Computed values

SnSi7 (P-43m), neutral Sn vacancy, 64-atom cell | GGA-PBEsol (remark: doubtful) | net magnetic moment of the simulation cell (spin only): 0.497 Bohr magnetons | maximum site-projected spin moment: 0.030 Bohr magnetons
Al2InB3N6 (P31m) | PET-MAD-S 1.6 (machine-learned potential) | θ_D^el: 684.4 K
rhombohedral AlGa2In2P5 (No. 160) | GGA-PBEsol (remark: doubtful) | ε_∞ (isotropic average): 10.63 | zero-frequency electronic refractive index (directional average): 3.260
cubic Cu2O (No. 224), substitutional Zn impurity at the Cu site, 1 in 16 | GGA-PBEsol | a-axis lattice constant: 4.260 Å | average nearest-neighbor distance at the 2-coordinate dopant site: 1.972 Å | relative change in mean atomic volume: 0.858 %
orthorhombic SiGe (No. 44) | GGA-PBEsol | mean atomic volume: 21.4 Å^3/atom
AlTaTe4 (P2/m) | r²SCAN (remark: doubtful: it includes the strain energy of another functional's geometry) | ΔH_f: -0.35 eV/atom
orthorhombic SnHfO4(100) slab (No. 65), 3.4 Å film | GGA-PBE | specific surface energy: 1.49 J m⁻²
tetragonal MoTiN(110) slab (No. 109), 4.4 Å film | DFT-LDA | work function φ: 3.95 eV
monoclinic Hg3Cd2Se2Te3(010) slab (No. 8), 4.6 Å film | HSEsol | calculated bandgap: 2.20 eV
trigonal Ge3Si(11-20) slab (No. 156), 10.0 Å film, hydrogen-capped | GGA-PBE | slab thickness between the outermost non-H nuclei: 8.018 Å | closest contact distance among atoms other than hydrogen: 2.414 Å
monoclinic Sn2GeSi3N8 (No. 6) | MACE-MPA-0 (machine-learned potential) | ΔH_f: -0.38 eV/atom
Ga6P3Sb2As (P1), neutral As-on-Sb antisite, 48-atom cell | r²SCAN | mean radial displacement of the defect's first coordination shell (positive outward): -0.131 Å | largest displacement magnitude among host-lattice atoms: 0.138 Å
orthorhombic SnCuInAg (No. 31) | r2SCAN+rVV10 | N(E) within ~0.2 eV of E_F: 0.337 states/eV per atom
cotunnite-type ThS2(001) slab, 17.1 Å film | GGA-PBEsol | electron affinity χ: 3.82 eV
geikielite (TiMgO3) (No. 148), (0001) surface, 4.7 Å film | HSEsol | calculated smallest valence-to-conduction band gap at the same k-point: 3.820 eV; vs observed: bulk TiMgO3 (geikielite, R-3): band gap = 3.7 eV
2H delafossite CoAgO2(11-20) slab, 5.8 Å film | GGA-PBE | nearest-neighbor distance averaged over all atoms: 1.915 Å | film thickness t from the outermost nuclear positions: 4.261 Å | shortest interatomic distance: 1.828 Å